Computed values

r²SCAN+rVV10 gives TiSi$_2$(111) (Fddd) on top of tetragonal TeO$_2$(101) (remark: this method failed a lab check: work of separation) a work of separation of 1.34 J/m².
r²SCAN+rVV10 gives Fd-3m Si(110) on P21/c Ca3WO6(001) a work of separation of 1.63 J/m², a shortest distance across of 1.68 Å and an interface dipole of 2.84 eV.
a dielectric-dependent hybrid with spin–orbit coupling gives the β-Al$_{0.5}$In$_{0.25}$Ga$_{1.25}$O$_3$/β-Al$_{1.25}$In$_{0.5}$Ga$_{0.25}$O$_3$ heterojunction grown on β-Al$_{1.25}$In$_{0.5}$Ga$_{0.25}$O$_3$(010) (remark: this method failed a lab check: barrier for holes) a hole barrier from the first layer into the second of 0.257 eV.
r²SCAN+rVV10 with HSE06 band edges gives the rosiaite-type PbSb$_2$O$_6$(11$\bar{2}$0)/rhombohedral MgB$_9$N(0001) interface, coincidence cell 2 a valence offset (film less substrate) of -2.43 eV and a conduction offset (film less substrate) of -1.57 eV.